Crystal, Space group, System, Method, Remark, Surface energy γ [J/m²]
Ba2Ir, P63/mmc, (11-23) surface, r2SCAN+rVV10, perhaps lowered by a distortion, 0.28
Be2Sc2Al4O11, C2/c, (310) surface, r²SCAN, -, 1.48
Mg2TeS, #62, (110) surface, r²SCAN, -, 0.38
Ca48HfAl17, #2, (10-3) surface, r²SCAN, -, 0.69
Al15WO24, R32, (01-12) surface, r²SCAN, -, 1.85
Ti2TcAl, #123, (001) surface, r²SCAN, -, 1.90
Ni9BC4N, P3m1, (0001) surface, r²SCAN, perhaps lowered by a distortion, 0.06
Ba3HfO5, P4/mmm, (110) surface, r²SCAN, -, 0.82
Pd2GaSn3, #160, (01-12) surface, r²SCAN, -, 0.63
Be3Al2C3, #8, (40-1) surface, r²SCAN, may be polar, 1.84
NaAlZr2N4, Cmcm, (110) surface, r2SCAN+rVV10, -, 1.66
Sr2MgCl6, #147, (0001) surface, r2SCAN+rVV10, -, 0.28
Cs2BiInS4, P2/c, (010) surface, r2SCAN+rVV10, -, 0.30
HfZr2C3, #12, (10-1) surface, r²SCAN, -, 1.77
Ni13Pd4Zn2In5N4, #123, "(001) surface, NM calculation", r²SCAN, -, 1.31
Ta8W7Au6, #69, (001) surface, r²SCAN, -, 1.67
Sc8Ag4Ga3Sn, #221, (221) surface, GGA-PBEsol, -, 1.43
ZrCo2Al5, I4/mmm, (101) surface, r²SCAN, -, 2.01
AgBi5Nb4O18, Pmc21, (110) surface, r²SCAN, -, 1.00
VIrSi, F-43m, (111) surface, r²SCAN, may be polar, 2.19
Ca3La2Te2O12, #14, (100) surface, r²SCAN, -, 0.91
CuCrO4, Cmcm, (010) surface, r2SCAN+U, -, 0.28
orthorhombic dimanganese boride, -, (112) surface, r²SCAN, -, 2.49
VMnCo3Si, #160, (21-31) surface, r²SCAN, -, 2.40